Calculated properties

Q: What does DFT-PBEsol give for a Cr-on-Si substitution (CrSi) (site 1 of 2) in keatite (SiO$_{2}$) (1 of 12 replaced)?
A: The total magnetization of the cell is 2 μB and the maximum local spin moment is 1.517 μB.